formula & symmetry & theory & result \\
\hline
ZrNi6Ge6 & P6/mmm & DFT (r2SCAN) & ε2 at 3 eV excluding the intraband (Drude) term 14; ε2 at 5 eV excluding the intraband (Drude) term 15 \\
Ga₄Pd₂CaSr & #38 & DFT (r2SCAN) & ε2 at 0.5 eV excluding the intraband (Drude) term 46; ε2 at 0.75 eV excluding the intraband (Drude) term 46; ε2 at 1 eV excluding the intraband (Drude) term 33; ε2 at 1.25 eV excluding the intraband (Drude) term 26; ε2 at 1.5 eV excluding the intraband (Drude) term 18; ε2 at 2 eV excluding the intraband (Drude) term 12 \\
Ga₂Ta₃Hf & #42 & DFT (r2SCAN) & ε2 at 0.5 eV excluding the intraband (Drude) term 37; ε2 at 0.75 eV excluding the intraband (Drude) term 29; ε2 at 1 eV excluding the intraband (Drude) term 31; ε2 at 1.25 eV excluding the intraband (Drude) term 26; ε2 at 1.5 eV excluding the intraband (Drude) term 25; ε2 at 2 eV excluding the intraband (Drude) term 21 \\
Al₂PtPdNi₂Ti₂ & #115 & DFT (r2SCAN) & ε2 at 0.5 eV excluding the intraband (Drude) term 52; ε2 at 0.75 eV excluding the intraband (Drude) term 40; ε2 at 1 eV excluding the intraband (Drude) term 23; ε2 at 1.25 eV excluding the intraband (Drude) term 14; ε2 at 1.5 eV excluding the intraband (Drude) term 18; ε2 at 2 eV excluding the intraband (Drude) term 14 \\
SrCaPd2Zn2 & P-3m1 & DFT (r2SCAN) & ε2 at 3 eV excluding the intraband (Drude) term 6.8; ε2 at 5 eV excluding the intraband (Drude) term 3.0 \\
AuMgO₂ & #65 & DFT (r2SCAN) & ε2 at 3 eV excluding the intraband (Drude) term 3.5; ε2 at 5 eV excluding the intraband (Drude) term 5.7 \\
Pd5SbSe & P4/mmm & DFT (r2SCAN) & ε2 at 3 eV excluding the intraband (Drude) term 10; ε2 at 5 eV excluding the intraband (Drude) term 6.0 \\
AuLa₄ & #87 & DFT (r2SCAN) & ε2 at 3 eV excluding the intraband (Drude) term 7.9; ε2 at 5 eV excluding the intraband (Drude) term 4.5 \\
ZnLi₂Rb₃F₉ & #164 & DFT (r2SCAN) & ε2 at 0.5 eV excluding the intraband (Drude) term 11; ε2 at 0.75 eV excluding the intraband (Drude) term 4.5; ε2 at 1 eV excluding the intraband (Drude) term 2.4; ε2 at 1.25 eV excluding the intraband (Drude) term 3.5; ε2 at 1.5 eV excluding the intraband (Drude) term 0.78; ε2 at 2 eV excluding the intraband (Drude) term 0.06 \\
Zn₂Pt₇Sr₃ & #166 & DFT (r2SCAN) & ε2 at 3 eV excluding the intraband (Drude) term 11; ε2 at 5 eV excluding the intraband (Drude) term 5.2 \\
InRh₅V₄ & #123 & DFT (r2SCAN) & ε2 at 0.5 eV excluding the intraband (Drude) term 67; ε2 at 0.75 eV excluding the intraband (Drude) term 51; ε2 at 1 eV excluding the intraband (Drude) term 47; ε2 at 1.25 eV excluding the intraband (Drude) term 47; ε2 at 1.5 eV excluding the intraband (Drude) term 42; ε2 at 2 eV excluding the intraband (Drude) term 35 \\
Au₂RbCs₄H & #12 & DFT (r2SCAN) & ε2 at 0.5 eV excluding the intraband (Drude) term 8.2; ε2 at 0.75 eV excluding the intraband (Drude) term 7.4; ε2 at 1 eV excluding the intraband (Drude) term 5.3; ε2 at 1.25 eV excluding the intraband (Drude) term 4.1; ε2 at 1.5 eV excluding the intraband (Drude) term 3.4; ε2 at 2 eV excluding the intraband (Drude) term 1.6 \\
SnZnAg₂ & #123 & DFT (r2SCAN) & ε2 at 0.5 eV excluding the intraband (Drude) term 93; ε2 at 0.75 eV excluding the intraband (Drude) term 43; ε2 at 1 eV excluding the intraband (Drude) term 42; ε2 at 1.25 eV excluding the intraband (Drude) term 30; ε2 at 1.5 eV excluding the intraband (Drude) term 25; ε2 at 2 eV excluding the intraband (Drude) term 16 \\
InPtBa₂ & #8 & r²SCAN+rVV10 & ε2 at 3 eV excluding the intraband (Drude) term 4.7; ε2 at 5 eV excluding the intraband (Drude) term 3.2 \\
PdCo₃Sb₈ & #10 & DFT (r2SCAN) & ε2 at 3 eV excluding the intraband (Drude) term 27; ε2 at 5 eV excluding the intraband (Drude) term 8.7 \\
Ti₆Si₂S & #189 & DFT (r2SCAN) & ε2 at 3 eV excluding the intraband (Drude) term 16; ε2 at 5 eV excluding the intraband (Drude) term 7.4 \\
Zn₃PtPd₁₂ & #123 & DFT (r2SCAN) & ε2 at 3 eV excluding the intraband (Drude) term 10; ε2 at 5 eV excluding the intraband (Drude) term 5.3 \\
MnSrGe₃ & #194 & DFT (r2SCAN) & ε2 at 0.5 eV excluding the intraband (Drude) term 19; ε2 at 0.75 eV excluding the intraband (Drude) term 21; ε2 at 1 eV excluding the intraband (Drude) term 25; ε2 at 1.25 eV excluding the intraband (Drude) term 38; ε2 at 1.5 eV excluding the intraband (Drude) term 31; ε2 at 2 eV excluding the intraband (Drude) term 26 \\
Ga₅Ba₂Ge₃ & #72 & DFT (r2SCAN) & ε2 at 0.5 eV excluding the intraband (Drude) term 53; ε2 at 0.75 eV excluding the intraband (Drude) term 41; ε2 at 1 eV excluding the intraband (Drude) term 24; ε2 at 1.25 eV excluding the intraband (Drude) term 18; ε2 at 1.5 eV excluding the intraband (Drude) term 18; ε2 at 2 eV excluding the intraband (Drude) term 20 \\
CuPt₃Ca₂ & #194 & DFT (r2SCAN) & ε2 at 3 eV excluding the intraband (Drude) term 12; ε2 at 5 eV excluding the intraband (Drude) term 4.9 \\
Ga₅CuSc₃ & #189 & DFT (r2SCAN) & ε2 at 3 eV excluding the intraband (Drude) term 17; ε2 at 5 eV excluding the intraband (Drude) term 9.7 \\
Al₂Cu₂Ca & #139 & DFT (r2SCAN) & ε2 at 0.5 eV excluding the intraband (Drude) term 45; ε2 at 0.75 eV excluding the intraband (Drude) term 50; ε2 at 1 eV excluding the intraband (Drude) term 24; ε2 at 1.25 eV excluding the intraband (Drude) term 18; ε2 at 1.5 eV excluding the intraband (Drude) term 15; ε2 at 2 eV excluding the intraband (Drude) term 11 \\
La5MgAl4 & P4/mmm & DFT (r2SCAN) & ε2 at 3 eV excluding the intraband (Drude) term 9.9; ε2 at 5 eV excluding the intraband (Drude) term 3.6 \\
BiSn₄Mg₈ & #221 & DFT (r2SCAN) & ε2 at 3 eV excluding the intraband (Drude) term 21; ε2 at 5 eV excluding the intraband (Drude) term 3.4 \\
V₂Nb₂TiB₆ & #65 & DFT (r2SCAN) & ε2 at 0.5 eV excluding the intraband (Drude) term 73; ε2 at 0.75 eV excluding the intraband (Drude) term 53; ε2 at 1 eV excluding the intraband (Drude) term 42; ε2 at 1.25 eV excluding the intraband (Drude) term 33; ε2 at 1.5 eV excluding the intraband (Drude) term 28; ε2 at 2 eV excluding the intraband (Drude) term 19 \\
IrAsTe₄ & #10 & r²SCAN+rVV10 & ε2 at 0.5 eV excluding the intraband (Drude) term 41; ε2 at 0.75 eV excluding the intraband (Drude) term 20; ε2 at 1 eV excluding the intraband (Drude) term 26; ε2 at 1.25 eV excluding the intraband (Drude) term 21; ε2 at 1.5 eV excluding the intraband (Drude) term 21; ε2 at 2 eV excluding the intraband (Drude) term 31 \\
Ni₈Sc₃Ge & #160 & DFT (r2SCAN) & ε2 at 3 eV excluding the intraband (Drude) term 14; ε2 at 5 eV excluding the intraband (Drude) term 8.7 \\
ordered Pd₃In₀.₇₅Ga₀.₂₅ & #123 & DFT (r2SCAN) & ε2 at 3 eV excluding the intraband (Drude) term 11; ε2 at 5 eV excluding the intraband (Drude) term 5.4 \\
Y2Pd9Pt & P4/mmm & DFT (r2SCAN) & ε2 at 3 eV excluding the intraband (Drude) term 20; ε2 at 5 eV excluding the intraband (Drude) term 8.0 \\
Zn₈ScY₃ & #160 & DFT (r2SCAN) & ε2 at 0.5 eV excluding the intraband (Drude) term 80; ε2 at 0.75 eV excluding the intraband (Drude) term 77; ε2 at 1 eV excluding the intraband (Drude) term 51; ε2 at 1.25 eV excluding the intraband (Drude) term 31; ε2 at 1.5 eV excluding the intraband (Drude) term 25; ε2 at 2 eV excluding the intraband (Drude) term 13 \\
BaNi5InP2 & P4/mmm & DFT (r2SCAN) & ε2 at 0.5 eV excluding the intraband (Drude) term 42; ε2 at 0.75 eV excluding the intraband (Drude) term 25; ε2 at 1 eV excluding the intraband (Drude) term 23; ε2 at 1.25 eV excluding the intraband (Drude) term 16; ε2 at 1.5 eV excluding the intraband (Drude) term 14; ε2 at 2 eV excluding the intraband (Drude) term 13 \\
ZnCu₆NiSr₂ & #12 & DFT (r2SCAN) & ε2 at 3 eV excluding the intraband (Drude) term 7.3; ε2 at 5 eV excluding the intraband (Drude) term 3.9 \\